The boron–gallium complex (B_C–Ga_Si) in 4H-SiC (4H polytype, charge -1, spin 1/2, on the hexagonal site of Si and the quasi-cubic site of C, about Cs symmetry, nucleus: Si with 3 C at 1.89 to 1.90 Å and 1 B at 1.91 Å, 1.91 Å from the atom with the most spin, mean of 2 alike) was studied in DD-PBE0 on HSE06 geometries (remark: the isotropic part lacks core polarization), where its ²⁹Si isotropic hf coupling (Axx + Ayy + Azz)/3 equals 16.2 MHz and its axial component b of the ²⁹Si hyperfine tensor (A∥ = a + 2b) equals -2.22 MHz.